Simulation summary

[r2SCAN] HfTa₄Nb₅ (No. 123), (101) face, 6.4 Å thick layer: mean density of states in a window of roughly ±0.2 eV centred on E_F = 1.173 states/eV per atom
[r2SCAN] Hf2TlC (P63/mmc), (10-10) surface, 11.5 Å film: vacuum work function = 3.62 eV
[PBEsol] CrVO4-type aluminum phosphate, Ge replacing P, 1 out of 8: substitutional energy = 4.84 eV
[PBEsol] SrAu₂SnSe₄ (No. 23), (010) face, 7.9 Å thick layer: electron affinity χ = 4.34 eV
[r2SCAN] AuAg₂In (No. 164), (11-20) face, 9.1 Å thick layer: nearest-neighbor distance averaged over all atoms = 2.811 angstrom, slab thickness between the outermost nuclei = 8.411 angstrom, shortest interatomic distance = 2.753 angstrom
[PBEsol] beta-lead dioxide (No. 136), (110) face, 7.1 Å thick layer: surface energy σ = 0.66 J/m²
[BEEF-vdW] Sr₂CaPt₇Al₂ (No. 166), Cd replacing Al, 12.5% Cd doping: mean density of states in a window of roughly ±0.4 eV centred on E_F = 0.419 states/eV per atom
[PBEsol] wolframite-type ScNbO4 (P2/c), (110) surface, 3.7 Å film: ionisation energy = 7.00 eV
[HSE06] Ta5Fe (P4/mmm), (101) surface, 6.0 Å film: mean density of states in a window of roughly ±0.2 eV centred on E_F = 0.687 states/eV per atom, degree of spin polarisation around E_F = -7.89 %, largest single-site spin moment (m_max) = 2.868 μ_B
[B3LYP] InN (F-43m), Y substituting for In, 1 in 16: calculated largest energy gap near the Fermi level = 1.216 eV, calculated energy gap between occupied and unoccupied states = 1.216 eV; vs expt.: undoped InN (zincblende, F-43m): band gap 0.61 eV (direct)
[MACE-MPA-0 (machine-learned potential)] FePd₃ (No. 139), neutral Pd on the Fe site, in the iron-rich limit, using a cell of 32 atoms: ΔE_f = 0.41 eV
[PBEsol] Zr2Ta2NbFe (C2/m): volume = 18.1 Å3/atom